DFT results

| crystal | case | functional | remark | elastic tensor component C44 [GPa] | elastic tensor component C55 [GPa] | elastic tensor component C66 [GPa] |
|---|---|---|---|---|---|---|
| polar orthorhombic (Pca21) ZrO2 with Ba on 3.12% of the cation sites and Ta on 6.25% of the cation sites | stress-free, one quasi-random Zr29Ta2BaO64 cell, single domain, axis 1 the long one and 3 along the polarization as counted from fluorite | r2SCAN | not checked against measurements | 81 | 77 | 112 |